First-principles data

compound	system	theory	remark	energy referenced to the AbA Ba stacking configuration [meV per unit cell]
bilayer of boron phosphide on MoSSe (Se-Mo-S from the bottom) midway between AbA Ba and AbA Cb stacking	bottom-up stacking notation, uppercase anions, strained into a commensurate 1×1 cell	HSE06-D3(BJ) on r2SCAN+rVV10 geometries	not checked against measurements; sensitive to the layer spacing, which this method didn't relax	-5.49